DFT results

CH3CHCHC(CH3)O adsorbed on Al/Ru-terminated RuAl(110) by rev-vdW-DF2 -> d(C_ads–Ru_surf), shortest 2.14 Å, d(O_ads–Al_surf), shortest 1.94 Å, d(O_ads–Ru_surf), shortest 2.22 Å, maximum C-C bond length within the adsorbate 1.51 Å, carbon–oxygen bond length in the adsorbate 1.38 Å